Calculated properties

## monoclinic FrPu2F8 (C2/m, no. 12)
r2SCAN+U results
magnetization M: 0.8 μ_B/atom

## tetragonal Nb2MoCr (P4/mmm, no. 123)
r2SCAN meta-GGA results
magnetization M: 0.0 μ_B/atom

## orthorhombic HfTi12Sn3 (Pmmm, no. 47)
r2SCAN meta-GGA results
magnetization M: 0.0 μ_B/atom

## tetragonal Ba2LaCu2NbO8 (I4/mcm, no. 140)
r2SCAN meta-GGA results
magnetization M: 0.0 μ_B/atom

## alpha-NiS
r2SCAN meta-GGA results
magnetization M: 0.0 μ_B/atom

## U4PS3 (R-3m)
r2SCAN meta-GGA results
magnetization M: 1.3 μ_B/atom

## CrFe2Pt (I4/mmm)
r2SCAN meta-GGA results
magnetization M: 0.6 μ_B/atom

## trigonal NiPt7Cu4 (P-3m1, no. 164)
r2SCAN meta-GGA results
magnetization M: 0.1 μ_B/atom